At the r2SCAN on r2SCAN+rVV10 geometries level, a surface Ge atom (bonded to 3 Ge, and to C of the adsorbate; 0.5 Å below the adsorbate-free surface's top heavy atom) beside intact adsorbed RuCp2 on bare Ge(100) slab with p(2×2) dimer buckling (surface concentration Γ = 0.78 nm⁻²) (remark: partly dissociated, with a bond stretched by over 18%) shows a Bader charge on Ge in the ground state of 0.37 e and a QTAIM charge of Ge in the presence of the core hole, including the hole's charge of 0.06 e.

At the r²SCAN level, V(O)–V(O) in alpha-quartz GeO2 in P3_121, no. 152 (charge 0, atom: Ge with 3 O at 1.77 Å and 1 Ge at 2.49 Å, 1.5 Å from the defect) (remark: the vacancy's electrons may be shared out unevenly) shows a ground-state Bader charge of Ge of 1.89 e and a Ge Bader charge variation ΔQ with respect to the perfect lattice of -0.63 e.

According to r²SCAN, Ge(Ni) in Ni3Si in Pm-3m, no. 221 has a Bader charge on Ge of 0.13 e, a local magnetic moment on Ge of 0 Bohr magnetons, a relaxation volume of 4.4 Å³, a nearest Ge–Ni separation of 2.41 angstrom and a nearest Ge–Si separation of 2.63 angstrom.

At the r²SCAN level, vacancy-mediated Ge diffusion in AlSc in Pm-3m, no. 221 (Ge substituting for Sc together with an Sc vacancy as the initial state, whose lowest-energy solute-vacancy complex places Ge on an Al site) shows a net atomic charge of Ge from Bader analysis, lowest-energy state of -1.68 e, a μ(Ge) in the lowest-energy state of 0 Bohr magnetons, a defect relaxation volume in the ground state of -18.2 Å³, a closest Ge-Sc contact in the lowest-energy structure of 2.82 angstrom and a closest Ge-Al contact in the lowest-energy structure of 2.89 angstrom.

According to r²SCAN, vacancy-mediated Ge diffusion in AlTi2C in P6_3/mmc, no. 194 (substituting for Al, as a complex with a vacant Al site) has a Bader charge on Ge at the saddle point of -1.39 e, a magnetic moment of Ge at the transition state of 0 Bohr magnetons, a saddle-point relaxation volume of -0.8 Å³, a shortest Ge–Ti separation in the transition-state geometry of 2.85 angstrom and a shortest Ge–Al separation in the transition-state geometry of 3.10 angstrom.

At the r²SCAN level, Ge(Si) in NiSi2 in Fm-3m, no. 225 shows a Bader charge on Ge of 0.16 e, a local magnetic moment on Ge of 0 Bohr magnetons, a nearest Ge–Ni separation of 2.39 angstrom and a nearest Ge–Si separation of 2.72 angstrom.

According to r²SCAN, amorphous Ir45Ta55 with one Ta atom replaced by Ge (averaged over sites) (remark: a learned potential made the glass) has a Bader charge on the Ge atom of -0.39 e, a volume enclosed by the zero-flux surfaces around Ge of 14.9 Å³, a magnetic moment of Ge of 0 Bohr magnetons and a shortest Ge–X distance (X = any atom) of 2.58 angstrom.